Calculated properties

| Compound | Space group | Functional | Result |
|---|---|---|---|
| orthorhombic In1 Sr2 Te5 Y1 | Cmc2$_{1}$, #36 | r2SCAN+rVV10 | electron effective mass for density of states calculations 0.68 mₑ; effective DOS N$_{c}$ (T = 300 K) 1.4e+19 per cm³; E$_{CB2}$ − E$_{CB1}$ 0.27 eV; hole effective mass m$_{h}$* 1.1 mₑ; effective hole mass for density of states calculations 1.7 mₑ; effective density of states for holes at T = 300 K 5.5e+19 per cm³ |
| Ba2ZnS3 | Pnma | r2SCAN+rVV10 | electron effective mass for density of states calculations 0.52 mₑ; effective DOS N$_{c}$ (T = 300 K) 9.4e+18 per cm³; E$_{CB2}$ − E$_{CB1}$ 0.10 eV; hole effective mass m$_{h}$* 1.3 mₑ; effective hole mass for density of states calculations 1.7 mₑ; effective density of states for holes at T = 300 K 5.4e+19 per cm³ |
| monoclinic Co3 K2 O6 | C2, #5 | r2SCAN+U | electron effective mass for density of states calculations 20 mₑ; effective DOS N$_{c}$ (T = 300 K) 2.2e+21 per cm³; energy offset of the next same-spin conduction band 0.06 eV; hole effective mass m$_{h}$* 6.5 mₑ; effective hole mass for density of states calculations 8.8 mₑ; effective density of states for holes at T = 300 K 6.5e+20 per cm³ |
| tetragonal Bi3 F1 Sr5 | I4/mcm, #140 | r2SCAN+rVV10 | electron effective mass for density of states calculations 0.12 mₑ; effective DOS N$_{c}$ (T = 300 K) 1e+18 per cm³; E$_{CB2}$ − E$_{CB1}$ 0.56 eV; hole effective mass m$_{h}$* 0.39 mₑ; effective hole mass for density of states calculations 0.73 mₑ; effective density of states for holes at T = 300 K 1.5e+19 per cm³ |